Simulation summary

Compound; Symmetry; System; Method; Remark; Result
VNaO2F2; P21; lead-for-sodium substitution (Pb_Na), sublattice concentration 1/4; DD-RSH-CAM; -; "total spin moment m_s of the cell 1 Bohr magnetons; largest atomic spin magnetic moment 0.497 Bohr magnetons"
Rh2O3(II)-type aluminum oxide; -; arsenic-for-oxygen substitution (As_O) (site 1 of 2), sublattice concentration 1/24; DFT-LDA; -; "total spin moment m_s of the cell 1 Bohr magnetons; largest atomic spin magnetic moment 0.293 Bohr magnetons"
SnGaAgS4; I-4; bismuth-for-tin substitution (Bi_Sn), sublattice concentration 1/5; GGA-PBEsol; -; "total spin moment m_s of the cell 0.972 Bohr magnetons; largest atomic spin magnetic moment 0.131 Bohr magnetons"
Rb3TeF; Pm-3m; antimony-for-tellurium substitution (Sb_Te), sublattice concentration 1/7; GGA-PBEsol; -; "total spin moment m_s of the cell 1 Bohr magnetons; largest atomic spin magnetic moment 0.645 Bohr magnetons"
CdTbRbTe3; Cmcm; neutral tellurium monovacancy (V_Te) (4-fold site), calculated in a cell of 36 atoms; r2SCAN0; not the ground state; "total spin moment m_s of the cell 36 Bohr magnetons; largest atomic spin magnetic moment 5.916 Bohr magnetons"
Sn6Mn6Sc; P6/mmm; antimony-for-tin substitution (Sb_Sn) (site 3 of 3), sublattice concentration 1/18; GGA-PBEsol; doubtful; total spin moment m_s of the cell 37.08 Bohr magnetons
B-type gadolinia; -; scandium-for-gadolinium substitution (Sc_Gd) (site 1 of 3), sublattice concentration 1/12; N12; -; "total spin moment m_s of the cell 77 Bohr magnetons; largest atomic spin magnetic moment 6.740 Bohr magnetons"
BaTiO3; Amm2; In substituting for Ti, 1 in 8; LAK; doubtful; "total spin moment m_s of the cell 0.374 Bohr magnetons; largest atomic spin magnetic moment 0.024 Bohr magnetons"
AlCoMn2; F-43m; silicon-for-aluminum substitution (Si_Al), sublattice concentration 1/8; r²SCAN; -; "total spin moment m_s of the cell 65 Bohr magnetons; largest atomic spin magnetic moment 3.702 Bohr magnetons"
V2RuBaO8; P-3m1; tantalum-for-vanadium substitution (Ta_V), sublattice concentration 1/6; r²SCAN; -; "total spin moment m_s of the cell 6 Bohr magnetons; largest atomic spin magnetic moment 1.210 Bohr magnetons"
strontium tungstate (SrWO4); C2/c; vanadium-for-strontium substitution, sublattice concentration 1/4; GGA-PBEsol; doubtful: it relaxed to a cell whose proportions differ from the given one's by over 8%; "total spin moment m_s of the cell 3 Bohr magnetons; largest atomic spin magnetic moment 2.171 Bohr magnetons"
Cd7ZnSeTe7; Cm; Sb substituting for Te (site 3 of 7), 1 in 21; r2SCAN+D3(BJ); doubtful: the moment doesn't fit the electron count, so bands are partly filled on this k-mesh; "total spin moment m_s of the cell 0.556 Bohr magnetons; largest atomic spin magnetic moment 0.126 Bohr magnetons"